Computed values

At the RPBE//rev-vdW-DF2 level, the reaction Rh(acac)(cod)* + O* → Rh(cod)* + CH3C(O)2CHC(CH3)O* on Rh(111) precovered with 5.1 O per nm² (1.57 nm² cell, acac: acetylacetonate, cod: 1,5-cyclooctadiene) (remark: the barrier may be far too high, as the path may not begin at the reactant's lowest pose; the barrier may be too low, as DFT didn't follow the whole path; DFT didn't follow the whole path) shows a barrier height from the separately adsorbed reactants of 1.44 eV.

At the r2SCAN+rVV10//rev-vdW-DF2 level, the reaction CH2C(O)CCHCHC* + O* → CHC(O)CCHCHC* + OH* on the Pt(111) surface (remark: the same calculation in rev-vdW-DF2 missed its lab check) shows a barrier height from the separately adsorbed reactants of 1.52 eV.

According to optB88-vdW//rev-vdW-DF2, the reaction Ir(EtCp)(cod)* + O* → Ir(cyclo[CCH2CH2CHCHCH2CH2CH])(EtCp)* + OH* on Ir(211) (cod: 1,5-cyclooctadiene) (remark: the same calculation in rev-vdW-DF2 missed its lab check; an adsorbate's ring lies on the surface, and has nearly left its metal; the barrier may be far too high, as the path may not begin at the reactant's lowest pose) has a barrier height from the separately adsorbed reactants of 1.12 eV.

According to RPBE//rev-vdW-DF2, N2H4* + Br* → NH2NH* + HBr* on Mo(321) predosed to 6.3 Br per nm² (1.11 nm² cell) (remark: the layer rearranges into a higher form than its reference, and a lower one may exist) has a barrier height from the separately adsorbed reactants of 1.94 eV and a reverse activation barrier from the separately adsorbed products of 1.06 eV.

At the RPBE//rev-vdW-DF2 level, AlI3* + CuI* -> AlI4* + Cu* on Al/Cu-terminated θ CuAl2 (101) (remark: further bonds break past the saddle; the top lies below the separated reactants or products) shows a barrier height from the separately adsorbed reactants of 0.67 eV.

At the optB88-vdW//rev-vdW-DF2 level, the reaction Ti(N(CH3)2)3(Cp)* + H* → Ti(N(CH3)2)2(Cp)* + HN(CH3)2* on N/Ti-terminated TiN(100) (remark: the same calculation in rev-vdW-DF2 missed its lab check) shows a barrier height from the separately adsorbed reactants of 1.57 eV.